Calculated properties

* hexagonal RbY₂TlSe₄ in P6̄m2: DFT (r2SCAN) frequency of the lowest Γ-point optical mode (negative values denote imaginary frequencies) 36.43 cm⁻¹, one-third of the trace of the high-frequency dielectric tensor 5.850, directionally averaged long-wavelength refractive index 2.419, extraordinary minus ordinary refractive index -0.135